- CH3C(CH)N* dissociation into CH3CN* and CH* on Mo(110): rev-vdW-DF2 (remark: not checked against measurements) energy of reaction with all species adsorbed separately -0.65 eV
- amorphous HfO2 with 6.7 OH per nm², reaction HfCl4 → HfCl3* + Cl* at a full inhibitor layer of butanethiol (bound by BuSH + OH* → C4H9S* + H2O; 3.3 per nm²), 1.19 nm² cell: HSE06-D3(BJ)//r²SCAN+rVV10 (remark: not checked against measurements; one patch of a glass that a learned potential made) ΔE_rxn (separated reactants → adsorbed products) -1.03 eV